Computed values

Co5Li (P4/mmm)
functional: r2SCAN
volume: 11.3 Å³ per atom